* a-HfO2 (6.7 OH/nm²), reaction RuCp2 → Ru(C5H5)* + C5H5* (RuCp2 = bis(cyclopentadienyl)ruthenium), 1.19 nm² surface unit cell: r²SCAN+rVV10 (remark: one patch of a glass that a learned potential made) r(Ru–O) for the bond formed, product structure 2.05 angstrom, r(C–Hf) for the bond formed, product structure 2.71 angstrom
* (0001)-oriented α-Al2O3 with a hydroxylated surface, 15.3 bridge-bonded OH per nm², reaction Ru(chd)(CO)3 → Ru(chd)(CO)2* + CO (neutral ligand's displacement; chd = 1,3-cyclohexadiene), surface cell area 1.37 nm²: r²SCAN+rVV10 d_Ru-O (new bond, final state) 2.27 angstrom
* a-SiO2 (4.1 OH/nm²), reaction Ru(tmm)(CO)3 → Ru(tmm)(CO)2* + CO (Ru(tmm)(CO)3 = tricarbonyl(trimethylenemethane)ruthenium), 1.45 nm² surface unit cell: r²SCAN+rVV10 (remark: one patch of a glass that a learned potential made; the slab has a lower form) r(Ru–O) for the bond formed, product structure 2.35 angstrom
* β-Si3N4(0001) with mixed OH/NH termination (6.0 and 6.0 groups per nm², respectively), reaction Ru(acac)2(CO)2 → Ru(acac)2(CO)* + CO (Ru(acac)2(CO)2 = bis(acetylacetonato)dicarbonylruthenium), 1.50 nm² surface unit cell: r²SCAN+rVV10 (remark: the slab has a lower form) r(Ru–O) for the bond formed, product structure 2.13 angstrom
* Cu2O(100) with 5.6 bridging OH/nm² (model of native copper oxide), reaction O-H* + RuCp2 → O-Ru(C5H5)* + CpH (RuCp2 = bis(cyclopentadienyl)ruthenium), 1.43 nm² surface unit cell: r²SCAN+rVV10 r(Ru–O) for the bond formed, product structure 1.96 angstrom
* hydroxylated m-ZrO2(-111), bridging OH coverage 4.5 nm⁻², reaction O-H* + Ru(EtCp)(NC4H4) → O-Ru(NC4H4)* + EtCpH (Ru(EtCp)(NC4H4) = (ethylcyclopentadienyl)(pyrrolyl)ruthenium), 1.33 nm² surface unit cell: r²SCAN+rVV10 r(Ru–O) for the bond formed, product structure 1.82 angstrom